Calculated properties

## Fe11Ti4O20 (space group C2/c, #15)
r2SCAN+U results
enthalpy of formation: -2.1 eV per atom

## W2RhZn (space group Pmma)
r2SCAN meta-GGA results
enthalpy of formation: -0.2 eV per atom

## PbY2ZrO6 (space group R3, #146)
r2SCAN meta-GGA results
enthalpy of formation: -3.2 eV per atom

## Nb4Cr3Cu3 (space group P4/mmm, #123)
r2SCAN meta-GGA results
enthalpy of formation: 0.3 eV per atom

## W3Te (space group P4/nmm, #129)
r2SCAN meta-GGA results
enthalpy of formation: 0.2 eV per atom

## Y3RuSb4 (space group P-3m1, #164)
r2SCAN+rVV10 results
enthalpy of formation: -1.0 eV per atom

## LiMg5Ni2O8 (space group Immm)
r2SCAN+U results
enthalpy of formation: -2.4 eV per atom

## La3Cu2InO9 (space group P-3c1)
r2SCAN+U results
enthalpy of formation: -2.4 eV per atom

## NaCuTe (space group Pnma)
r2SCAN+rVV10 results
enthalpy of formation: -0.6 eV per atom

## BaNiN (space group P42/mmc, #131)
DFT (PBEsol) results
enthalpy of formation: -0.5 eV per atom

## AlB3C3 (space group Pnma)
r2SCAN meta-GGA results
enthalpy of formation: -0.1 eV per atom

## InIrO (space group P-1)
r2SCAN meta-GGA results
enthalpy of formation: -1.0 eV per atom